## neutral Ne atom interacting with a neutral W atom in vacuum, energetically lowest electronic state obtained
scalar-relativistic r2SCAN results
highest occupied orbital energy (2 Å apart): -3.13 eV
highest occupied orbital energy (2.2 Å apart): -3.51 eV
highest occupied orbital energy (2.4 Å apart): -3.79 eV
highest occupied orbital energy (2.6 Å apart): -3.98 eV
highest occupied orbital energy (2.8 Å apart): -4.10 eV
highest occupied orbital energy (3 Å apart): -4.18 eV

## neutral As atom interacting with a neutral Zr atom in vacuum, energetically lowest electronic state obtained
scalar-relativistic r2SCAN results
highest occupied orbital energy (2.2 Å apart): -4.51 eV

## an isolated pair of neutral Pd and La atoms, lowest electronic state found
scalar-relativistic r2SCAN results
highest occupied orbital energy (1.4 Å apart): -2.66 eV
highest occupied orbital energy (1.5 Å apart): -2.65 eV
highest occupied orbital energy (1.6 Å apart): -2.61 eV
highest occupied orbital energy (1.8 Å apart): -3.03 eV
highest occupied orbital energy (2 Å apart): -3.08 eV
highest occupied orbital energy (2.2 Å apart): -3.13 eV

## neutral Ca atom interacting with a neutral Tl atom in vacuum, energetically lowest electronic state obtained
scalar-relativistic r2SCAN results
highest occupied orbital energy (0.3 Å apart): -4.90 eV
highest occupied orbital energy (0.35 Å apart): -4.05 eV
highest occupied orbital energy (0.4 Å apart): -2.76 eV
highest occupied orbital energy (0.45 Å apart): -2.14 eV
highest occupied orbital energy (0.5 Å apart): -3.02 eV
highest occupied orbital energy (0.6 Å apart): -3.66 eV

## an isolated pair of neutral Ar and La atoms, lowest electronic state found
scalar-relativistic r2SCAN results
highest occupied orbital energy (0.25 Å apart): -4.95 eV
highest occupied orbital energy (0.3 Å apart): -4.46 eV
highest occupied orbital energy (0.35 Å apart): -4.05 eV
highest occupied orbital energy (0.4 Å apart): -3.96 eV
highest occupied orbital energy (0.45 Å apart): -1.44 eV
highest occupied orbital energy (0.5 Å apart): -3.01 eV

## neutral V atom interacting with a neutral La atom in vacuum, energetically lowest electronic state obtained
scalar-relativistic r2SCAN results
highest occupied orbital energy (2.2 Å apart): -3.48 eV

## an isolated pair of neutral Nb and Sn atoms, lowest electronic state found
scalar-relativistic r2SCAN results
highest occupied orbital energy (2.4 Å apart): -4.27 eV

## an isolated pair of neutral C and Cl atoms, lowest electronic state found
scalar-relativistic r2SCAN results
highest occupied orbital energy (1.4 Å apart): -4.45 eV